crystal & symmetry & case & method & result \\
\hline
CaZnOS & P63mc & gap: HSE06, wavelength: 589, thickness: 500 & r2SCAN with independent particles and HSE06's gap & polarization anisotropy of the absorption onset 0.21 eV; α(589 nm) 0.00 per μm; theoretical maximum solar cell efficiency for a film 500 nm thick 0.0 %; ion-clamped dielectric constant within the independent-particle approximation (IPA) 4.35; Abbe number (ν$_{d}$) 24.4 \\
alpha-LiAlO2 & R-3m & gap: G0W0, wavelength: 150, thickness: 500 & r2SCAN with independent particles and G0W0's gap & polarization anisotropy of the absorption onset 0.02 eV; α(150 nm) 0.00 per μm; theoretical maximum solar cell efficiency for a film 500 nm thick 0.0 %; ion-clamped dielectric constant within the independent-particle approximation (IPA) 2.62; Abbe number (ν$_{d}$) 114.1 \\
Na$_{3}$BiO$_{4}$ & P2/c, monoclinic & gap: HSE06, wavelength: 589, thickness: 500 & r2SCAN with independent particles and HSE06's gap & polarization anisotropy of the absorption onset 0.21 eV; α(589 nm) 0.00 per μm; theoretical maximum solar cell efficiency for a film 500 nm thick 6.1 %; ion-clamped dielectric constant within the independent-particle approximation (IPA) 3.67 \\
C$_{14}$H$_{12}$O$_{3}$N$_{4}$ & P2$_{1}$, monoclinic & gap: HSE06, wavelength: 589, thickness: 500 & r2SCAN+D4 with independent particles and HSE06's gap & polarization anisotropy of the absorption onset 0.72 eV; α(589 nm) 0.00 per μm; theoretical maximum solar cell efficiency for a film 500 nm thick 9.3 %; ion-clamped dielectric constant within the independent-particle approximation (IPA) 3.82 \\